DFT results

Crystal	System	Method	Remark	Energy ΔE relative to a phase-separated mixture of 0.937 CaO (B1) and 0.063 BeO (B4) [meV per formula unit]
rock-salt CaO supercell with 1 of its 16 Ca atoms replaced by Be	no external stress	HSE06 on r2SCAN+rVV10 geometries	not checked against measurements	119.7